1. amorphous InGaZnO4 with 6.9 OH per nm², band of the symmetric C-H stretch of CH2 bonded to C and Zn (one mode per cell) at the reacting site after the step O-H* + ZnEt2 → O-ZnEt* + C2H6, 1.2 nm² cell: r2SCAN+rVV10 (remark: one small patch, and a learned potential made the glass; noisy force constants; the product may have lower forms) Cartesian interatomic force constant along the bond 29.5 eV/Å²